Simulation summary

Zr₄CN₃ (space group P2/m) / MACE-MPA-0 (machine-learned potential) / lowest q = 0 optical phonon frequency ν_opt (minus sign if imaginary): 163.4 cm⁻¹
Ni₅GeGa (space group P4/mmm) / GGA-PBEsol / elastic stiffness c33: 200.4 GPa / elastic stiffness c44: 111.6 GPa / ν_VRH: 0.343 / longitudinal wave velocity of the polycrystalline aggregate: 5.497 km s⁻¹ / polycrystalline transverse sound velocity: 2.689 km s⁻¹ / Debye temperature ΘD from the average sound velocity: 393.7 K
L12 TiCo₃ (space group Pm3̄m) / BLYP+SOC / net magnetic moment μ: 0.66 Bohr magnetons per atom
Ti₃V₃Al₂C₄ (space group P3̄m1) / r²SCAN / ρab (phonon-limited, 300 K): 17.71 μΩ·cm / c-axis electron-phonon resistivity at room temperature: 127.3 μΩ·cm / λep: 0.200 / electronic MFP λe (T = 300 K): 10.14 nm
dihafnium sulfide (Hf₂S) (space group P6₃/mmc), biaxial ε∥ = +2.4%, (101̄0) plane / rSCAN (remark: doubtful) / DOS near EF (about ±0.2 eV): 0.495 states/eV per atom
Ag₂CuSn (space group Imm2) / MS-PBEl / calculated electronic band gap: 0.00 eV
Be₃Zn₂Se₂Te₃ (space group R3m) / r²SCAN / conduction-band effective mass: 0.21 m₀
rutile VO2 (space group P42/mnm) / SCAN+rVV10 / net magnetic moment μ: 0.33 Bohr magnetons per atom
Sc₄S (space group R3̄m) / r²SCAN / a-axis lattice constant: 3.434 Å / lattice constant c: 33.53 Å / crystal density: 3.082 g/cm3 / mean nearest-neighbour distance: 2.855 Å / shortest center-to-vertex distance in the Sc coordination polyhedron: 2.552 Å / maximum distance from Sc to its first-shell neighbors: 3.434 Å
Cs₂Li₃I₅ (space group C2/m) / GGA-PBEsol / conduction-band effective mass: 0.31 m₀
LiHfRhPb (space group F4̄3m) / r²SCAN / E_f: -0.54 eV per atom
KAg2SbCl6 (space group R-3) / LDA (remark: doubtful) / directionally averaged hole effective mass (harmonic mean): 4.553 m₀